formula & space group & functional & remark & result \\
\hline
BiBaO$_3$ & P$\bar{1}$, #2 & HSE06 & doubtful & calculated energy gap 0.51 eV \\
Na$_6$Cs$_3$SbAs$_2$O$_{12}$ & I222, #23 & SevenNet-0 (machine-learned potential) & - & isotropic shear modulus μ (Hill approximation) 17.82 GPa; isotropic Young's modulus in the Voigt–Reuss–Hill (VRH) scheme 46.12 GPa; Poisson's ratio (Voigt–Reuss–Hill average) 0.294; longitudinal wave velocity of the polycrystalline aggregate 3.992 km/s; transverse acoustic velocity v$_T$ in polycrystalline form 2.156 km/s; Debye temperature from elastic constants 273.1 K \\